Computed values

Formula & Space group & Theory & Volume per atom [Å3/atom] \\
\hline
La2InGa & P4/mmm & PET-OMat-S (machine-learned potential) & 29.0 \\
GeHfNb$_3$Si$_2$V$_2$ & No. 38 & SevenNet-l3i5 (machine-learned potential) & 16.1 \\